Calculated properties

| crystal | space group | case | method | remark | result |
|---|---|---|---|---|---|
| a 4-atom Sb cluster on α-cristobalite SiO2(101) with 2.4 OSiMe3 and 2.4 OH per nm² | - | unreacted with the surface | DFT-PBEsol | the same calculation in r2SCAN+rVV10 missed its lab check; may include a change of the surface itself; the flat form isn't level | ΔE(upright or heaped − flat-lying) -1.97 eV |
| amorphous form of InGaZnO4 | - | O atom (bonded to 1 In, 1 Ga and 2 Zn; 2.63 Å from the defect) at an O vacancy with one H 3.5 Å away (charge -1; as H on metal; the missing O was bonded to 3 In and 1 Zn; the metals nearest to the vacant site are Zn at 1.5 Å, Zn at 1.7 Å, Zn at 1.8 Å, Zn at 2.4 Å and Zn at 3.2 Å) | DFT-r2SCAN | such values missed their lab check; a learned potential made the glass; metals trap two of the electrons, and in HSE06 such forms are almost never as stable as charge +1; includes a lasting rearrangement of the glass | ¹⁷O C_Q -3.80 MHz; asymmetry parameter η of the electric field gradient tensor 0.65 |
| ZrO2 (polar orthorhombic Pca2₁) doped with Be on 3.12% of the cation sublattice and charge-balanced by vacancies on 1.56% of O sites | - | biaxially strained (0%) (001) film, single Zr31BeO63 SQS, coherent polarization reversal by exchange of the polar and nonpolar spacer layers | DFT-r2SCAN | not checked against measurements | ΔE(reversed − initial), same dopant site occupancy -4.1 meV per formula unit; half of the polarisation reversal 2P_s along the c-axis 43.8 μC/cm² |
| 4H-SiC | P63mc | B dopant on a C site complexed with a S dopant on a C site, 4H polytype, charge 0, spin 1/2, on the hexagonal site of C and the quasi-cubic site of C, about C1 symmetry, nucleus: Si with 4 C at 1.88 to 1.89 Å, 2.72 Å from the atom with the most spin | r2SCAN on HSE06 geometries | probably depends on the cell's size; rough, as it's sensitive to the k-mesh; the isotropic part lacks core polarization | ²⁹Si isotropic hyperfine coupling constant -28.8 MHz; b(²⁹Si) (A∥ = a + 2b) -1.61 MHz |
| hydroxylated hexagonal La2O3(0001), with 10.0 OH per nm² | - | band of the bend of OH bonded to two La (mixed with the bend of OH bonded to three La; the 2nd highest in wavenumber of 3 such; one mode per cell) at the reacting site before the step O-H* + HfCl4 → O-HfCl3* + HCl, 1.2 nm² cell | r2SCAN+rVV10 | not checked against measurements; one of several forms of this termination | IR intensity per cell from the dynamic dipole normal to the surface 46 km/mol |
| cubic Rh | Fm-3m | Mn_Rh + O_i defect complex, supercell of 108 sites, d_pair = 1.81 Å, no host neighbors in common, CN(O–Rh) = 3 | DFT-r2SCAN | - | shortest O-Rh interatomic distance 1.93 Å |
| amorphous Ga-Zn oxide (Ga:Zn = 5:1) | - | Zn atom (bonded to 4 O; 2.42 Å from the defect) at an O vacancy holding one H (charge +1; as H on metal; the missing O was bonded to 2 Ga and 1 Zn; nearest metals Ga at 1.8 Å, Ga at 2.2 Å, Zn at 2.4 Å, Ga at 2.9 Å and Ga at 3.1 Å) | HSE06 on r2SCAN geometries | such values missed their lab check; a learned potential made the glass | C_Q(⁶⁷Zn) 40.2 MHz |
| trigonal Ni2Al3 | P-3m1 | Br hopping between interstitial positions, host Ni pushed off its site and replaced by Br in the relaxed initial state | DFT-r2SCAN | not checked against measurements; the lowest interstitial has a host atom off its site, which may take a high barrier to reach; reaching this path from the most stable site may cost more | 3D migration energy barrier Em without zero-point correction 2.87 eV; migration energy for three-dimensional diffusion including zero-point energy 2.86 eV |
| the reaction NiH(tmeda)Cl* → Ni(tmeda)Cl* + H* on Al-terminated NiAl(100) | - | tmeda: tetramethylethylenediamine | rev-vdW-DF2 | this method missed its lab check | activation energy from the adsorbed reactant 0.50 eV |
| monoclinic HfO2 | - | N dopant on an O site complexed with a Ta dopant on a Hf site, O site with 4 Hf ligands, mean bond length 2.20 Å, net spin moment 1 μB when the charge is +1 and 0 μB when it is 0, metastable geometry at charge +1 | DD-r2SCAN | one charge is never the lowest (negative U); such values missed their lab check | relaxation energy in charge state +1, from the equilibrium geometry of charge state 0 1.22 eV; S (q = +1, from the q = 0 geometry) 38; ħΩ (charge +1, +1/0 configuration coordinate) 27 meV; relaxation energy in charge state 0, from the equilibrium geometry of charge state +1 1.36 eV; S (q = 0, from the q = +1 geometry) 38; ħΩ (charge 0, +1/0 configuration coordinate) 31 meV |
| indium dangling bond with two P neighbours and one O neighbour plus an added Cl atom, near an Al2O3/InP(001) (In-terminated) interface | - | site in InP, distance to interface 2 = 0.3 Å, lower (001) face terminated by cations, next to Al2O3 | DFT-r2SCAN | one site in one model; the defect moves or rebonds away from this site; the site was built around H, so may be tight; a lower structure may be missing; the passivant also bonds to other atoms; not checked against measurements | binding energy relative to an isolated Cl atom (positive if bound) with the Fermi level at the valence band maximum of InP 2.63 eV; binding energy with respect to free atomic chlorine for a mid-gap Fermi level in InP (positive means favourable) 3.13 eV; binding energy relative to an isolated Cl atom with the Fermi level at the conduction band minimum of InP (positive = bound) 3.63 eV |
| baddeleyite (ZrO2) | - | Fe dopant on a Zr site, spin magnetic moments of 5 and 4 μB in charge states -1 and -2, respectively | DFT-r2SCAN | the host also self-traps holes; such barriers missed their lab check, and real ones can be far lower | classical hole-capture energy barrier from the crossing of the configuration-coordinate curves, initial charge -2 1.74 eV; Marcus barrier for hole capture in charge state -2 1.65 eV |